{"compound": "TiRh3", "space_group": "Pm-3m", "system": "Hf substituting for Ti, 1 in 8", "method": "r2SCAN meta-GGA", "density of states within about 0.4 eV of the Fermi level [states/eV per atom]": 0.834}
{"compound": "MnPdNiGa", "space_group": "I-4m2, tetragonal", "system": "(100) facet, 9.5 Å film", "method": "DFT (PBEsol)", "density of states within about 0.2 eV of the Fermi level [states/eV per atom]": 0.545, "spin polarisation near the Fermi level [%]": -21.35, "largest spin moment on one atom [μB]": 4.035}
{"compound": "Ni3Cu2Ga", "space_group": "Cmmm, orthorhombic", "system": "(100) facet, 3.7 Å film", "method": "HSE06 hybrid DFT", "calculated band gap [eV]": 0.00}
{"compound": "NpB12", "space_group": "Fm-3m, cubic", "system": "(001) facet, 7.4 Å film", "method": "DFT (PBEsol)", "surface energy [J/m²]": 4.15}
{"compound": "CaHgBr2", "space_group": "R-3m", "system": "(11-20) surface, 6.2 Å film", "method": "HSE12s+SOC", "electron affinity [eV]": 2.12}
{"compound": "TiAl8", "space_group": "I4/mmm, tetragonal", "system": "(001) facet, 3.9 Å film", "method": "PBEsol+DMFT", "largest lasting moment of a d shell in the paramagnet [μB]": 0.367, "largest instantaneous moment of a d shell [μB]": 1.738, "mass enhancement of the quasiparticles": 1.133}
{"compound": "Mg2ZrTiNi4Bi4", "space_group": "I-4, tetragonal", "method": "PET-OMat-S (machine-learned potential)", "energy of formation [eV per atom]": -0.29}
{"compound": "Mg3Se2S", "space_group": "Pm", "method": "r²SCAN+rVV10", "hole mass (harmonic mean over directions) [m_e]": 0.684}
{"compound": "LaHf2Ir2", "space_group": "I4/mmm, tetragonal", "method": "HSE06 hybrid DFT", "remark": "doubtful: it includes the strain energy of another functional's geometry", "energy of formation [eV per atom]": -0.91}
{"compound": "La2Cu4Ge3As", "space_group": "P4mm, tetragonal", "system": "Bi(Ge) defect (site 1 of 3), 1 in 9", "method": "PET-MAD-S 1.6 (machine-learned potential)", "substitution energy [eV]": 0.73}
{"compound": "Sn3SiGe4", "space_group": "Amm2, orthorhombic", "system": "Ge(Sn)[0] defect (next to 2 Ge and 2 Sn), 32-atom cell", "method": "DFT (PBEsol)", "density of states within about 0.4 eV of the Fermi level [states/eV per atom]": 0.106}
{"compound": "Sr2Pd6BSi", "space_group": "C2/m", "system": "neutral Sr vacancy, 30-atom cell", "method": "r2SCAN meta-GGA", "density of states within about 0.4 eV of the Fermi level [states/eV per atom]": 0.373}
{"compound": "ScGe", "space_group": "Cmcm, orthorhombic", "system": "As(Ge) defect, 7.14% As", "method": "BEEF-vdW", "density of states within about 0.4 eV of the Fermi level [states/eV per atom]": 0.512}
{"compound": "WPtAu", "space_group": "P4/nmm", "method": "DFT (PBEsol)", "volume [Å³ per atom]": 15.9}
{"compound": "Ti5Ru8Al3", "space_group": "P2/m, monoclinic", "system": "Ru(Ti)[0] defect (next to 1 Al, 8 Ru and 5 Ti), 32-atom cell, from the pure elements", "method": "HSE06 hybrid DFT", "remark": "doubtful: it includes the strain energy of another functional's geometry", "defect formation energy [eV]": 3.36}
{"compound": "L12 PdCu3", "system": "Ru(Pd) defect, 1 in 8", "method": "PET-OMat-S (machine-learned potential)", "substitution energy [eV]": 1.66}
{"compound": "Co3Zn2Ge2", "system": "(0001)-oriented slab, about 13 Å thick (on the ordered crystal's own axes), with Cd for the outermost Zn", "method": "vdW-DF2", "work function [eV]": 4.30}
{"compound": "Hf5C4N", "space_group": "C2/m", "method": "DFT (PBEsol)", "volume [Å³ per atom]": 12.1}
{"compound": "Na2Cu2ZrS4", "space_group": "C2/m, monoclinic", "system": "(010) facet, 3.7 Å film", "method": "HSE12s", "calculated smallest direct gap [eV]": 3.362}
{"compound": "A15 Nb3Ir", "system": "Cu(Ir) defect, 1 in 8", "method": "r2SCAN meta-GGA", "lattice constant a [Å]": 5.144, "mean distance from the doped site to its 12 nearest neighbours [Å]": 2.875, "change in volume per atom [%]": -0.294}
{"compound": "Cu2HgSnS4", "space_group": "I-42m, tetragonal", "system": "vanadium substituting for Sn, 1 in 4", "method": "HSE06 hybrid DFT", "remark": "doubtful: it includes the strain energy of another functional's geometry", "substitution energy [eV]": -1.24}
{"compound": "PdAu6", "space_group": "P4/mmm", "method": "TM", "density of states within about 0.4 eV of the Fermi level [states/eV per atom]": 0.302}
{"compound": "Be12Au", "space_group": "I4/mmm, tetragonal", "method": "HSE06 hybrid DFT", "density of states within about 0.4 eV of the Fermi level [states/eV per atom]": 0.192}
{"compound": "Nb2PtPd9", "space_group": "P4/mmm", "method": "DFT (PBEsol)", "density of states within about 0.4 eV of the Fermi level [states/eV per atom]": 0.514}